{"compound": "regular Si-N bond near the interface of nitrided SiO2 on 4H-SiC(11-20)", "system": "0.8 Å into the 4H-SiC from interface 1, total charge 0, reaction: among the atoms of Si-N + H2O, a step that breaks Si-O and O-H and forms Si-O, Si-O and N-H", "method": "RPBE", "remark": "one path at one site in one model; a more direct path may be much lower; not checked against measurements", "activation barrier in the forward direction [eV]": 2.01, "reverse energy barrier [eV]": 1.38}